A7 Sb, -2.25% (10-10) biaxial strain | PBEsol (remark: doubtful) | longest Sb–neighbour distance in the first coordination sphere: 3.255 Å